Task: estimate the r²SCAN result for substitutional Co on the Ga site at a mixed-type threading dislocation with b = a + c in gallium nitride (#186) (Burgers vector 1/3⟨11-23⟩, line along [0001], glide plane (1-100), lowest core structure found, one defect per 10.4 Å of line) (remark: not checked against measurements; an electronic state is unsure).
Answer: transition level above the bulk valence band (+1/0, at the core) 0.56 eV, transition level above the bulk valence band (0/-1, at the core) 1.64 eV, transition level above the bulk valence band (+1/0, in the bulk) 0.14 eV and transition level above the bulk valence band (0/-1, in the bulk) 1.27 eV

Task: estimate the HSE06 on r²SCAN geometries result for the C vacancy at the 90° Shockley partial in C (Fd-3m) (Burgers vector 1/6⟨112⟩, line along ⟨110⟩, glide plane (111), core structure: glide set, with the double-period reconstruction, one defect per 10.1 Å of line) (remark: not checked against measurements).
Answer: transition level above the bulk valence band (+1/0, in the bulk) 0.75 eV, transition level above the bulk valence band (0/-1, in the bulk) 2.27 eV and transition level above the bulk valence band (-1/-2, in the bulk) 4.81 eV

Task: estimate the r²SCAN result for tin on the gallium sublattice at the Ga core of an undissociated 60° perfect dislocation in gallium arsenide (#216) (Burgers vector 1/2⟨110⟩, line along ⟨110⟩, glide plane (111), core structure: glide set, with a 5/7 ring and a single period, one defect per 16.0 Å of line) (remark: not checked against measurements; includes the potential of a charged line, which depends on the cell).
Answer: transition level above the bulk valence band (+1/0, at the core) 0.28 eV and transition level above the bulk valence band (0/-1, at the core) 0.40 eV

Q: What does r²SCAN give for perfect 60° dislocation with an interstitial Be at its core, in silicon (#227) (Burgers vector 1/2⟨110⟩, line along ⟨110⟩, glide plane (111), core structure: glide set, with a 5/7 ring and its core atoms paired along the line, one defect per 15.4 Å of line) (remark: not checked against measurements)?
A: The transition level above the bulk valence band (+2/+1, in the bulk) is 0.14 eV and the transition level above the bulk valence band (+1/0, in the bulk) is 0.55 eV.